Computed values

Crystal & Case & Functional & Remark & Initial-state O 1s core-level binding energy shift relative to the O average in the defect-free film [eV] & Initial-state oxygen 1s core-electron binding energy minus that of the same atom without the defect [eV] \\
\hline
amorphous In-Ga oxide (In:Ga = 1:1) & O atom (bonded to 1 In and 3 Ga; 3.84 Å from the defect) at an O vacancy (charge +2; the missing O was bonded to 4 In; nearest metals In at 2.1 Å, In at 2.2 Å, In at 2.2 Å, In at 2.2 Å and Ga at 3.4 Å) & r2SCAN & not checked against measurements; a learned potential made the glass; without the cell's charged background, about 0.2 eV higher per unit of positive charge; with the core hole its sign may differ & 0.19 & -0.13 \\
non-crystalline In–Ga–Zn oxide with [In]:[Ga]:[Zn] = 3:2:1 & O atom (bonded to 2 In and 1 Ga; 3.15 Å from the defect) at interstitial H (charge -1; as H on metal; nearest metals Zn at 1.7 Å, In at 1.8 Å, In at 2.6 Å, In at 3.3 Å and Ga at 3.7 Å) & r2SCAN & not checked against measurements; a learned potential made the glass; usually not the lowest form at this charge; without the cell's charged background, about 0.2 eV higher per unit of positive charge; with the core hole its sign may differ & 0.19 & -0.20 \\
amorphous InGaZnO4 & O atom (bonded to 3 In; 3.11 Å from the defect) (the lower in shift of 2 such) at an O vacancy with one H 2.6 Å away (charge -1; as H on metal; the missing O was bonded to 1 In, 1 Ga and 1 Zn; the metals nearest to the vacant site are In at 1.5 Å, Ga at 1.6 Å, Ga at 2.6 Å, Ga at 3.5 Å and Ga at 3.6 Å) & r2SCAN & not checked against measurements; a learned potential made the glass; the structure isn't a minimum in HSE06; metals trap two of the electrons, and in HSE06 such forms are almost never as stable as charge +1; without the cell's charged background, about 0.2 eV higher per unit of positive charge; with the core hole its sign may differ & -0.59 & -0.21 \\
amorphous indium-zinc oxide (1:2 In:Zn) & O atom (bonded to 1 In and 3 Zn; 2.66 Å from the defect) at an O vacancy holding two H (charge +2; as one H on metal and a hydroxyl; the missing O was bonded to 2 In and 2 Zn; nearest metals Zn at 1.9 Å, In at 2.4 Å, Zn at 2.7 Å, In at 2.7 Å and Zn at 3.1 Å) & r2SCAN & not checked against measurements; a learned potential made the glass; without the cell's charged background, about 0.2 eV higher per unit of positive charge; with the core hole its sign may differ & 0.16 & 0.12 \\